Simulation summary

* InAsSe in Pnma: HSE06 calculated minimum direct band gap 1.27 eV, calculated energy gap including spin-orbit interaction 1.24 eV
* InMoO<sub>4</sub> in Cmmm: r2SCAN+U calculated minimum direct band gap 1.72 eV, calculated energy gap including spin-orbit interaction 1.58 eV
* PbTi<sub>3</sub>O<sub>7</sub> in P2<sub>1</sub>/m: HSE06 calculated minimum direct band gap 3.67 eV, calculated energy gap including spin-orbit interaction 3.33 eV
* BaCdO<sub>2</sub> in Pnma: r2SCANh calculated minimum direct band gap 2.30 eV, mass density 6.96 g/cm3, energy above the convex hull of competing phases -23 meV/atom